compound, symmetry, functional, calculated Eg [eV]
Zr2SnGeSi2N8, Pm, HSE06@PBE, 2.96